[DFT-PBE] tetragonal Sc2InN3 in I4/mmm, no. 139, (001) in-plane biaxial strain of -1.5%: volume = 12 Å³ per atom
[r2SCAN+D4] hexagonal AcI3 in P63/m, no. 176 (remark: without LO-TO splitting): highest zone-center phonon frequency = 114 cm⁻¹